GeHfO8Si2 (#156) / MACE-MPA-0 (machine-learned potential) / cell volume per atom: 21.2 Å^3/atom
ReSe3TeZr (#156), at 6 gigapascals / rev-vdW-DF2 / cell volume per atom: 21.3 Å^3/atom